Simulation summary

* trigonal BeZn$_{2}$S$_{2}$Te in P3m1: DFT (PBEsol) formation energy -0.6 eV/atom